DFT results

- beta-WB (No. 63), ε_[010] = -1.2%, uniaxial: r²SCAN-L density of states within about 0.2 eV of the Fermi level 0.390 states/eV per atom, mean Fermi velocity 6.685 10⁵ m/s, energy relative to the unstrained cell 1.952 meV/atom, uniaxial stress, positive in tension -4.829 GPa
- InAlO3 (P21/m): HSE06 hybrid DFT volume 12 Å³ per atom